Computed values

Lu₄Ba₃O₉ (space group R32, #155) by PBEsol → formation energy from the elements -3.26 eV/atom
Ge₂Y₂S₅ (space group P3̄m1, #164) by rVV10 → formation energy from the elements -1.37 eV/atom
ordered Ga₀.₂₅Al₀.₇₅As₀.₇₅P₀.₂₅ (space group R3m, #160) by r²SCAN-L → calculated VBM–CBM gap 1.52 eV
MgPt5P (space group P4/mmm) by optB88-vdW → formation energy from the elements -0.58 eV/atom
ZnSr₂Te₂F₂ (space group P4̄m2, #115), under biaxial strain of +3.6% in the (100) plane by LDA → V/N 23.8 Å³/atom
Ga₃V₂Ti (space group Cmmm, #65) by HSE06 → formation energy from the elements -0.41 eV/atom
VMnInH₆ (space group P312, #149) by PBEsol → B_0 48 GPa
PbSr₄Te₃Se₂ (space group Cm, #8) by PBEsol → ω_max(Γ) of the simulation cell 150.5 cm⁻¹, enthalpy of mixing ΔH_mix from the I4/m end members Sr₄PbSe₅ and Sr₄PbTe₅ 17.25 meV atom⁻¹